bare Ru(0001), reaction EtOH → C2H5O* + H* (by C-H scission; EtOH = ethanol), 1.01 nm² cell; r2SCAN+rVV10; Bader charge of the reacting Ru atom at the transition state 0.07 e; Bader charge of the reacting C atom at the transition state -0.16 e; Bader charge of the reacting H atom at the transition state -0.04 e